compound & space group & method & result \\
\hline
Rb2CdZn2O4 & C2/m & DFT (r2SCAN) & avg. Bader vol. (Rb) 23.7 Å³; avg. Bader vol. (Cd) 15.2 Å³; avg. Bader vol. (Zn) 10.7 Å³; avg. Bader vol. (O) 15.1 Å³ \\
Na2Ca3PbO6 & C2/m & DFT (r2SCAN) & cell volume per atom 13.3 Å³/atom \\
Ca2WMoO6 & C2/m & r2SCAN+U & band gap pressure coefficient -8.2 meV/GPa; calculated change in band gap per unit volumetric strain 1.42 eV; calculated slope of the minimum direct gap vs. ln(V/V0) 1.00 eV; normalized volume derivative of the magnetic moment, (V/M)(dM/dV) 0.37; bulk modulus (K) 174 GPa \\
Bi2Cu(SeO3)4 & #14 & r2SCAN+U & calculated minimum direct band gap 2.55 eV; calculated Eg^SOC 2.21 eV \\
Ra2H2S & P-3m1 & r2SCAN+rVV10 & avg. Bader vol. (Ra) 33.4 Å³; avg. Bader vol. (H) 16.8 Å³; avg. Bader vol. (S) 37.8 Å³ \\
PrCd3P3 & #194 & DFT (r2SCAN) & density-of-states mass of conduction electrons 1.5 m₀; effective DOS Nc (T = 300 K) 4.5e+19 cm^-3; gap to the next-higher conduction band 0.00 eV; hole effective mass 0.45 m₀; hole density-of-states effective mass 0.77 m₀; valence band effective density of states Nv at 300 K 1.7e+19 cm^-3 \\
Ca2Cu4As3P & #115 & DFT (r2SCAN) & real permittivity ε′ at 633 nm 6.2; absorptive part ε2 of the complex permittivity for 633 nm light 4.3 \\
Co3Ge7 & Im-3m & DFT (r2SCAN) & cell volume per atom 14.4 Å³/atom \\